DFT results

B3LYP-D4/C-PCM with 12 explicit outer waters predicts that aqueous [Ru(NH3)4(OH)(H2O)]⁺ (octahedral, singlet) has an avg. d(Ru–NH3) of 2.140 Å, an average Ru–O distance to the hydroxo ligands of 2.177 Å, an average ruthenium–water bond length of 2.213 Å, a hydrogen-bond number NHB (donor: solute, acceptor: outer waters) of 6 and a no. of H-bonds accepted from outer H₂O of 2.
B3LYP-D4/C-PCM with 12 explicit outer waters gives [Ru(NH3)2(OH)(H2O)3]²⁺(aq) (S = 1/2 state in an octahedral environment) an avg. d(Ru–NH3) of 2.084 Å, an average Ru–O distance to the hydroxo ligands of 1.963 Å, an average ruthenium–water bond length of 2.115 Å, a hydrogen-bond number NHB (donor: solute, acceptor: outer waters) of 8 and a no. of H-bonds accepted from outer H₂O of 4.
B3LYP-D4/C-PCM with 12 explicit outer waters predicts that [Ru(NH3)3(H2O)3]²⁺(aq) (geometry: octahedral, multiplicity: 1) has an avg. d(Ru–NH3) of 2.113 Å, an average ruthenium–water bond length of 2.198 Å, a hydrogen-bond number NHB (donor: solute, acceptor: outer waters) of 9 and a no. of H-bonds accepted from outer H₂O of 3.
B3LYP-D4/C-PCM with 12 explicit outer waters predicts that [Ru(NH3)(OH)(H2O)4]²⁺(aq) (S = 1/2 state in an octahedral environment) has an avg. d(Ru–NH3) of 2.085 Å, an average Ru–O distance to the hydroxo ligands of 1.957 Å, an average ruthenium–water bond length of 2.105 Å, a hydrogen-bond number NHB (donor: solute, acceptor: outer waters) of 10 and a no. of H-bonds accepted from outer H₂O of 4.